DFT results

crystal  space group  system  functional  remark  result
beta-N4Si3  -  magnesium atom occupying a silicon lattice site paired with a titanium atom occupying a silicon lattice site, charge -2, C1 symmetry, local vibrational mode: the 3rd highest of 4, mostly of atoms other than the defect's Mg  r²SCAN  may lie within the host's longitudinal optical band  share of the mode's kinetic energy (on an N 1.95 Å from the defect's Mg, the higher in share of 2 such) 0.29; share of the mode's kinetic energy (on an N 1.95 Å from the defect's Mg, the lower in share of 2 such) 0.27; share of the mode's kinetic energy (on a nearby Si) 0.05
gaseous WO2I  -  -  PBE0-D3(BJ)  -  dipole moment 2.78 D; HOMO energy -7.70 eV; calculated HOMO-LUMO gap 3.93 eV; zero-point energy 17.0 kJ/mol; standard entropy at 298 K 347 J/(mol K)
SiH3Cl adsorbed on the Si-terminated HfSi(210) surface (b < c < a)  -  -  r2SCAN+rVV10//rev-vdW-DF2  the same calculation in rev-vdW-DF2 missed its lab check on binding energies  harmonic free energy of adsorption at 10 Pa (200 °C) -0.41 eV; harmonic free energy of adsorption at 10 Pa (300 °C) -0.16 eV; harmonic free energy of adsorption at 10 Pa (400 °C) 0.10 eV
splitting of Si(OH)F2-OH at its Si-O bond by HF with water as the solvent  -  3 additional explicit water molecules, 1 M etchant, associative mechanism  ωB97M-V/C-PCM//B3LYP-D4  this method missed its lab check; the change with temperature is unreliable  log10 of the Eyring rate per bond in s⁻¹ (80 °C, 1 mol/L of etchant) 5.6
gaseous GaH3(NMe3)  -  name: trihydrido(trimethylamine)gallium  B2GP-PLYP-D3(BJ)//ωB97X-D3(BJ)  not checked against measurements; the ion is at best metastable; a dipole-bound anion wouldn't show in this basis  adiabatic electron affinity (the anion is in loosely held pieces) -0.75 eV
interstitial H atom in the vicinity of the a-HfO2/a-SiO2 interface  -  on the a-SiO2 side, 0.4 Å from interface 2, bonds: 1 O at charge +1, 1 Si at charge -1  HISS  one site in one model; the H stays a proton, with its electrons on the stack's own atoms; not converged with the cell's size; its depth differs with its charge; the same calculation in HSE06 missed its lab check  effective correlation energy U (charge 0) -3.01 eV
gaseous GeCl3(OiPr)  -  -  PBE0-D3(BJ)  -  dipole moment 2.04 D; HOMO energy -8.72 eV; calculated HOMO-LUMO gap 6.89 eV; zero-point energy 269.9 kJ/mol; standard entropy at 298 K 449 J/(mol K); harmonic wavenumber of the strongest infrared band 999 cm-1
the reaction AlHF* → AlF* + H* on Al-terminated γ-TiAl(110)  -  -  rev-vdW-DF2  this method puts whole depositions too far uphill  reaction energy (each species adsorbed separately) -0.39 eV
a-In-Ga-Zn-O (In:Ga:Zn = 2:1:1) containing an H_i defect  -  averaged over sites, EF = CBM, ½H2 reference  HSE  a learned potential made the glass; not checked against measurements; some of its traps are shallow in r2SCAN, and may ionise in a larger cell  formation energy (charge -1) 0.76 eV
Al in place of one Si atom in the top plane of the Ni/Si-terminated NiSi(010) surface  -  axes b < a < c  RPBE on rescaled rev-vdW-DF2 geometries  the same calculation in rev-vdW-DF2 missed its lab check on pure metals  substitution energy (Al taken from solid Al, Si returned to solid Si) -0.18 eV; segregation energy (from the like site 5.0 Å deep, negative if this site is favored) -0.15 eV
the gas-phase ion-pair formation e⁻ + GaH(NH2) → Ga(NH2)⁺ + H⁻ + e⁻  -  -  CCSD(T)//ωB97X-D3(BJ)  not checked against measurements  thermochemical threshold energy at 0 K 9.15 eV
amorphous In-Ga-Zn oxide (In:Ga:Zn = 1:3:2)  -  O atom (bonded to 2 Ga and 1 Zn; 2.95 Å from the defect) at an O vacancy holding two H (charge 0; as two H on metals; the missing O was bonded to 2 Ga and 1 Zn; nearest metals Ga at 1.9 Å, Ga at 2.0 Å, Zn at 2.2 Å, Ga at 3.1 Å and Ga at 3.2 Å)  r²SCAN  not checked against measurements; a learned potential made the glass; with the core hole its sign may differ  initial-state O 1s binding-energy shift (relative to its element's mean in the defect-free film) 0.33 eV; initial-state O 1s binding-energy shift (relative to the same atom without the defect) 0.05 eV
N2_ads on iridium (211)  -  -  detailed balance with unit sticking on RPBE//rev-vdW-DF2  the same calculation in rev-vdW-DF2 missed its lab check on binding energies  log10 of the desorption rate constant in s⁻¹ (200 °C) 9.3; log10 of the desorption rate constant in s⁻¹ (300 °C) 10.2; log10 of the desorption rate constant in s⁻¹ (400 °C) 10.9
clean Mo(110)  -  tetrakis(tert-butoxo)hafnium adsorbed, 1.54 nm² surface unit cell  r2SCAN+rVV10  -  molecular adsorption energy (negative if bound) -3.23 eV
sinoite (N2OSi2)  -  phosphorus atom occupying a silicon lattice site, charge 0, spin 1/2, about C1 symmetry, nucleus: Si with 1 O at 1.65 Å and 3 N at 1.72 to 1.73 Å, 3.02 Å from the atom with the most spin  DD-PBE0 on HSE06 geometries  this charge is never the stable one  net spin on the atom (in its Voronoi cell) 0.004 electrons
180-degree domain wall lying in (110) in ferroelectric Pca21 Hf0.5Zr0.5O2  -  with the tetragonal pattern reversed and the polar layers in register, cations ordered in planes that alternate along c  GGA-PBEsol  not checked against measurements  wall energy 159.8 mJ/m²; barrier for the whole wall to move one step (with oxygen staying in its cation tetrahedron) 558.5 mJ/m²; change in polarization across the wall (with oxygen staying in its cation tetrahedron) 108.8 μC/cm²
AlMo3  Pm-3n  neutral molybdenum vacancy defect, μ_Mo taken from the elemental phase  RPBE on rescaled r2SCAN geometries  not checked against measurements  defect formation energy 3.05 eV
GaN(0001) with OH on three of every four top Ga atoms and H2O on the fourth, with adsorbed HCl  -  coverage 0.95 per nm², reacted: split into Cl (unbound) and H (on O), 1 Cl-H bond opened  rev-vdW-DF2//r2SCAN+rVV10  not checked against measurements; the slab has an unscreened polarization field; the surface is metastable, as it has a lower form; other products may be lower  reactive adsorption energy from the gas (negative if exothermic) -0.89 eV
layered hexagonal (held flat) GaN with Sc on 50% of the cation sites, with the dopants confined to every second basal plane  -  stress-free, Ga24Sc24N48 cell  DFT-LDA  not checked against measurements  energy relative to the wurtzite phase 81.2 meV per formula unit
H2_ads + Br_ads -> HBr_ads + H_ads on Al3Ta(110) (Al-terminated)  -  -  harmonic transition-state theory on RPBE//rev-vdW-DF2  -  log10 of the forward rate constant in s⁻¹ (200 °C, per site at unit coverages) -6.1; log10 of the forward rate constant in s⁻¹ (300 °C, per site at unit coverages) -3.3; log10 of the forward rate constant in s⁻¹ (400 °C, per site at unit coverages) -1.3; log10 of the backward rate constant in s⁻¹ (300 °C, per site at unit coverages) 12.2
aqueous cleavage of the Si-O bond of Si(CH2Cl)(OH)2-OSiH3 (a cluster model of a low-k film or a silane's monolayer) by OH⁻  -  3 additional explicit water molecules, 1 M etchant, associative mechanism  ωB97M-V/C-PCM//B3LYP-D4  this method missed its lab check; the change with temperature is unreliable  log10 of the Eyring rate per bond in s⁻¹ (80 °C, 1 mol/L of etchant) 5.2
SiH2I* → SiHI* + H* on the Si-terminated tetragonal MoSi2(112) surface  -  -  RPBE//rev-vdW-DF2  not checked against measurements  reaction energy (each species adsorbed separately) -0.27 eV
a-In–Ga–Zn–O with cation ratio In:Ga:Zn = 3:2:1  -  Ga atom (bonded to 4 O at 1.84 to 1.90 Å) (the lower in coupling of 2 such), quenched sample no. 2, free of defects  r²SCAN  such values missed their lab check; a learned potential made the glass  quadrupole coupling C_Q of ⁷¹Ga 18.8 MHz; field-gradient asymmetry η 0.55
fivefold site of ScF3(100)  -  reaction Sc(acac)* + F* + Hacac(g) → Sc(acac)2* + HF(g) at a top Sc atom (originally bonded to 5 F), surface unit cell of 1.62 nm²  RPBE//r2SCAN+rVV10  not checked against measurements; a state may be metastable; crowded by its periodic images  reaction energy of the ligand's uptake 1.74 eV